Compound	Space group	Theory	Bulk modulus K [GPa]	experiment
L11 PtCu	R-3m	r2SCAN meta-GGA	219	-
B1 rubidium bromide	-	r2SCAN meta-GGA	14	bulk modulus 13.23 GPa (rocksalt, 298 K, isothermal, from compiled elastic constants)
CuAl$_{3}$P$_{2}$Se$_{2}$	P-4m2	r2SCAN+rVV10	83	-
BiCo3O8	P41	r2SCAN+U	105	-